Computed values

## CsI$_2$ (C2/m, No. 12)
PET-OMAD-S (machine-learned potential) results
ΔE$_f$: -1.23 eV atom⁻¹

## ScAgGa (P$\bar{6}$m2, No. 187)
HSE06 results
ΔE$_f$: -0.48 eV atom⁻¹

## cadmium hafnate (R$\bar{3}$, No. 148)
HSE06 results
ΔE$_f$: -2.67 eV atom⁻¹

## WMoTe4 (Cmm2), sheet, 1 layer
HSE06 results
remark: doubtful: it includes the strain energy of another functional's geometry
ΔE$_f$: -0.23 eV atom⁻¹

## Sc$_3$PTe (P2$_1$/m, No. 11)
r2SCAN+SOC results
remark: doubtful: it includes the strain energy of another functional's geometry
ΔE$_f$: -1.25 eV atom⁻¹

## Cs$_2$InBr$_5$ (P4/mmm, No. 123)
SCAN results
remark: doubtful: it includes the strain energy of another functional's geometry
ΔE$_f$: -1.68 eV atom⁻¹

## InAl$_2$NP$_2$ (Imm2, No. 44)
HSE06 results
ΔE$_f$: -0.61 eV atom⁻¹

## Ni2Pt2AlSi7 (Fmm2)
MACE-MPA-0 (machine-learned potential) results
ΔE$_f$: -0.44 eV atom⁻¹

## Ba$_2$F$_5$ (Ibam, No. 72)
PET-MAD-S 1.6 (machine-learned potential) results
ΔE$_f$: -3.58 eV atom⁻¹

## Ti3Ir2PdZnIn2 (Amm2)
MS-PBEl results
ΔE$_f$: -0.58 eV atom⁻¹

## Rb2ZrBrCl5 (I4mm)
LDA results
remark: doubtful: it includes the strain energy of another functional's geometry
ΔE$_f$: -2.10 eV atom⁻¹

## SnSi$_6$Ge$_5$ (P1, No. 1)
PBEsol results
ΔE$_f$: 0.15 eV atom⁻¹

## Ta$_3$TiC$_2$Sn$_2$ (P3m1, No. 156)
PBEsol results
ΔE$_f$: -0.55 eV atom⁻¹

## Co$_3$Ga$_2$ (P4/mmm, No. 123)
HSE06 results
remark: doubtful: it includes the strain energy of another functional's geometry
ΔE$_f$: -0.14 eV atom⁻¹

## wurtz-stannite Ag$_2$CdSiS$_4$
SOGGA results
remark: doubtful: it includes the strain energy of another functional's geometry
ΔE$_f$: -0.43 eV atom⁻¹

## Rb2TeSe2 (Cmc21)
LDA results
remark: doubtful: it includes the strain energy of another functional's geometry
ΔE$_f$: -0.88 eV atom⁻¹

## Pd$_3$AuBi$_6$Sb$_2$ (R$\bar{3}$, No. 148)
HSE06 results
remark: doubtful: it includes the strain energy of another functional's geometry
ΔE$_f$: -0.24 eV atom⁻¹

## L12 Ni3Ge (Pm-3m)
r2SCAN results
ΔE$_f$: -0.24 eV atom⁻¹
lab value: formation enthalpy -117 kJ/mol, or -0.303 eV/atom

## Pb$_2$Sn$_2$SeTe$_3$ (C2/m, No. 12)
PET-MAD-S 1.6 (machine-learned potential) results
ΔE$_f$: -0.43 eV atom⁻¹

## MgZn$_2$Te$_3$ (Cmc2$_1$, No. 36)
PET-OMat-S (machine-learned potential) results
ΔE$_f$: -0.60 eV atom⁻¹

## Ag$_6$Al (C2/m, No. 12)
r2SCAN+D3(BJ)-ATM results
ΔE$_f$: -0.02 eV atom⁻¹

## Ba$_2$PdPtS$_{12}$ (P$\bar{1}$, No. 2)
r2SCAN results
ΔE$_f$: -0.69 eV atom⁻¹

## Heusler ScNi$_2$Al
MACE-MPA-0 (machine-learned potential) results
ΔE$_f$: -0.62 eV atom⁻¹

## ZrTiGeSi$_3$ (C2, No. 5)
WC results
remark: doubtful: it includes the strain energy of another functional's geometry
ΔE$_f$: -0.58 eV atom⁻¹

## Cs2AgAuCl6 (I4/mmm)
PBEsol results
ΔE$_f$: -1.15 eV atom⁻¹

## VCo$_2$Ni$_3$ (Cm, No. 8)
PBEsol results
remark: doubtful
ΔE$_f$: -0.11 eV atom⁻¹

## RhNiP (P4/nmm, No. 129)
PBEsol results
ΔE$_f$: -0.74 eV atom⁻¹

## AlGa$_3$NPAs$_2$ (Cm, No. 8)
HSE06 results
ΔE$_f$: -0.45 eV atom⁻¹

## Au$_8$SiGeO$_8$ (P$\bar{4}$, No. 81)
r2SCAN results
remark: doubtful: two programs disagree under PBEsol
ΔE$_f$: -0.68 eV atom⁻¹

## LaY3LuP5 (Cm)
LDA results
remark: doubtful: it includes the strain energy of another functional's geometry
ΔE$_f$: -1.61 eV atom⁻¹

## Sn$_3$Sb$_6$Te$_7$Se$_5$ (P1, No. 1)
rev-vdW-DF2 results
ΔE$_f$: -0.23 eV atom⁻¹

## Rh$_3$Co$_7$ (P$\bar{6}$m2, No. 187)
optB88-vdW results
remark: doubtful: it includes the strain energy of another functional's geometry
ΔE$_f$: 0.07 eV atom⁻¹